DFT results

At the r2SCAN level, La₄Ge₂SSe [P2/m] shows a density of states N(E) averaged over approximately EF ± 0.4 eV of 0.432 states/eV per atom. According to r2SCAN, SnPdTi₆ [P3] has a density of states N(E) averaged over approximately EF ± 0.4 eV of 1.083 states/eV per atom and an E − E(Pm3̄ ordering) of -21.27 meV per atom. According to LDA, Pt₉Ti₂Mg [P4/mmm] has a density of states N(E) averaged over approximately EF ± 0.4 eV of 0.502 states/eV per atom. At the PBEsol level, Ni₇Pt₂Mn₂ [C2/m] shows a density of states N(E) averaged over approximately EF ± 0.4 eV of 1.346 states/eV per atom, a spin polarization near EF of -9.03 % and a highest spin magnetic moment among all atomic sites of 3.093 μ_B. At the r2SCAN level, BiY₂Te [R3̄m] shows a density of states N(E) averaged over approximately EF ± 0.4 eV of 0.413 states/eV per atom. According to PBEsol, Ga₂In₃Na₃N₆ [P6̄] has a density of states N(E) averaged over approximately EF ± 0.4 eV of 0.482 states/eV per atom. At the HSE06 level, In2B6N5P3 [P3m1] shows a density of states N(E) averaged over approximately EF ± 0.4 eV of 0.035 states/eV per atom. According to OFR2, Pb3In2Zn2P4 [P-3m1] (on the lattice of Pb3Ag2Zn2P4) has a density of states N(E) averaged over approximately EF ± 0.4 eV of 0.235 states/eV per atom. At the HSE06+D3(BJ) level, Zr₄S₅Se₂Te [P3m1] (under 4 GPa) (remark: doubtful: the average over energy may be far from the value at the Fermi level itself, and can even change the other way) shows a density of states N(E) averaged over approximately EF ± 0.4 eV of 0.228 states/eV per atom. According to rVV10, HfVPt2Se8 [P2/m] (spins alternating (010) planes) has a density of states N(E) averaged over approximately EF ± 0.4 eV of 0.496 states/eV per atom, a highest spin magnetic moment among all atomic sites of 1.239 μ_B and a ΔE with respect to the FM-initialized state of 98.41 meV per V atom. At the HSE12 level, SnIn₃Ag₈ [R3m] ([0001] axis strained uniaxially by +3%) (remark: doubtful) shows a density of states N(E) averaged over approximately EF ± 0.4 eV of 0.296 states/eV per atom. At the r2SCAN level, MgV3Fe8 [R3m] (remark: doubtful) shows a density of states N(E) averaged over approximately EF ± 0.4 eV of 0.747 states/eV per atom, a spin polarization near EF of -10.16 % and a highest spin magnetic moment among all atomic sites of 2.521 μ_B.